Simulation summary

Compound & Symmetry & Case & Functional & Remark & Result & observed \\
\hline
Cu2MnGeS4 & I-42m & +1% biaxial strain in the (001) plane & r2SCAN meta-GGA & - & unit-cell parameter a 5.443 Å; length of lattice vector c 10.32 Å; crystal density 4.159 g cm⁻³; ⟨d$_{NN}$⟩ 2.285 Å; d$_{min}$(Cu–first shell) 2.296 Å; longest center-to-vertex distance in the Cu coordination polyhedron 2.296 Å & unstrained Cu2MnGeS4 (orthorhombic, Pmn21): density 4.11 g/cm³ (X-ray density) \\
Ni$_{7}$PdAl$_{4}$ & Pm, monoclinic & - & r2SCAN meta-GGA & - & V/N 12 A^3/atom & - \\
C18H12N4 & P-1 & at 1 GPa & HSE06+D3 & - & longest center-to-vertex distance in the H coordination polyhedron 1.092 Å; dilatation ΔV/V -7.484 % & - \\
Fe$_{2}$Co$_{3}$PtNi$_{2}$ & Pmm2, orthorhombic & - & DFT (PBEsol) & - & polycrystalline longitudinal sound velocity 5.801 km/s; S-wave velocity of the polycrystalline material 3.064 km/s; Θ$_{D}$ (elastic) 454.7 K & - \\
Ir$_{3}$Fe$_{3}$Pd & Cmcm, orthorhombic & external pressure of 9 GPa & TM & - & calculated band gap 0.0 eV & - \\
InAlPAs & Cm & - & M06 & - & calculated direct band gap 2.276 eV & - \\
manganese monogermanide & P6/mmm, hexagonal & ferromagnetic & r²SCAN+rVV10 & - & formation enthalpy -0.2 eV per atom & - \\
K$_{2}$CAs$_{2}$ & C2/m, monoclinic & - & DFT (PBEsol) & doubtful & effective mass of electrons 1.19 mₑ & - \\
Ba$_{2}$Sc$_{2}$O$_{5}$ & P4/mmm, tetragonal & external pressure of 20 GPa & DFT (PBEsol) & - & C33 221.5 GPa; C44 64.88 GPa; Poisson's ratio (Voigt–Reuss–Hill average) 0.346; polycrystalline longitudinal sound velocity 6.806 km/s; S-wave velocity of the polycrystalline material 3.299 km/s; Θ$_{D}$ (elastic) 464.1 K & - \\
TiWNbC$_{3}$ & P3m1, trigonal & - & MACE-MPA-0 (machine-learned potential) & - & bulk elastic modulus 324 GPa & - \\
UFeGa$_{5}$ & P4/mmm, tetragonal & uniaxial [110] strain of +3% & SevenNet-0 (machine-learned potential) & - & strain-induced change in total energy 3.690 meV/atom; axial stress under uniaxial loading (tensile positive) 2.285 GPa & - \\
Ga$_{5}$AlN$_{3}$As$_{3}$ & P3m1, trigonal & - & SevenNet-0 (machine-learned potential) & - & bulk elastic modulus 57 GPa & - \\
Sr2AsF & R-3m & - & HISS & - & calculated direct band gap 2.077 eV & - \\
Rb$_{4}$In$_{4}$As$_{3}$P & P1, triclinic & - & r²SCAN+SOC & - & effective mass of electrons 0.22 mₑ & - \\
AgCrRh2 & P4/mmm & - & DFT (PBEsol) & without LO-TO splitting & maximum zone-center phonon frequency (no LO-TO splitting) 269 cm⁻¹ & - \\
Co$_{5}$Al$_{6}$ & Immm, orthorhombic & - & DFT (PBEsol) & without LO-TO splitting & maximum zone-center phonon frequency (no LO-TO splitting) 405 cm⁻¹ & - \\